Simulation summary

As measured, CuGaTe2 (I-42d) has a band gap of 1.24 eV (300 K, p-type). When chalcopyrite copper gallium telluride (+3% uniaxial strain parallel to [100]) is calculated with PBEsol, the calculated smallest direct gap is 0.268 eV.